BiAuSe (space group P3m1, trigonal) by r²SCAN+rVV10 -> spectral width of the indefinite-permittivity range 0.00 eV, average interband ε₂ between 800 and 2500 nm 59
MnTiN2 (space group I41/amd, tetragonal) by r²SCAN -> shortest Mn–N distance 2.09 Å, shortest Ti–N distance 2.09 Å
RbMnRuAs2 (space group I-4m2, tetragonal) by r²SCAN -> optical reflectivity R at 450 nm 35 %, optical reflectivity R at 550 nm 32 %, optical reflectivity R at 633 nm 40 %, optical reflectivity R at 650 nm 40 %
MnSnSe3 (space group P21/m) by r²SCAN+rVV10 -> V/N 23.8 Å3/atom
IrPt2Cu (space group Cmmm, orthorhombic) by r²SCAN -> single-crystal elastic constant C44 148 GPa, single-crystal elastic constant C55 87.3 GPa, single-crystal elastic constant C66 144 GPa
Sc3GaO (space group C2/m, monoclinic) by r²SCAN -> V/N 17.9 Å3/atom
Li2TlAsBr6 (space group R-3, rhombohedral) by r²SCAN+rVV10 -> electric field gradient V_zz at Li 0.009 ×10²¹ V/m², asymmetry parameter of the electric field gradient at Li 0.00, Li NQCC (absolute value) 0.0084 MHz, highest nuclear quadrupole resonance frequency of lithium 0.0042 MHz, electric field gradient V_zz at Tl -8.73 ×10²¹ V/m², asymmetry parameter of the electric field gradient at Tl 0.00
PdZr2Te4 (space group C2/m, monoclinic) by r²SCAN+rVV10 -> V/N 26.3 Å3/atom
SnSb2Te4 (space group Cmcm, orthorhombic) by HSE -> calculated E_g (direct) 0.47 eV, calculated band gap with SOC 0.00 eV
HgInSeBr (space group P3m1, trigonal) by r²SCAN + spin-orbit coupling -> valence-band spin splitting Δ_v 45 meV, spin splitting Δ_CB 7 meV, SOC-induced spin-splitting parameter α (conduction band) 0.34 eV Å
Nb3Ir2In3 (space group P-62m) by r²SCAN -> optical reflectivity R at 450 nm 51 %, optical reflectivity R at 550 nm 55 %, optical reflectivity R at 633 nm 54 %, optical reflectivity R at 650 nm 55 %
Sr2CeIrO6 (space group P21/c, monoclinic) by r²SCAN -> electric field gradient V_zz at Sr -4.00 ×10²¹ V/m², asymmetry parameter of the electric field gradient at Sr 0.58, Sr NQCC (absolute value) 29.5 MHz, highest nuclear quadrupole resonance frequency of strontium 4.78 MHz